Simulation summary

the reaction Ru(C6H6)(chd)* + O* → Ru(cyclo[CCHCHCHCHCH])(chd)* + OH* on Ru(0001) precovered with 5.0 O per nm² (1.59 nm² cell, chd: 1,3-cyclohexadiene) was studied in RPBE//rev-vdW-DF2 (remark: the barrier may be too high, as the path starts above the reactants' lowest state; a lower path, on which other bonds change too, may exist; the clean surface's cell may differ in width), where its ΔE_a,app (covered − clean), with gas-phase reference states equals 0.76 eV.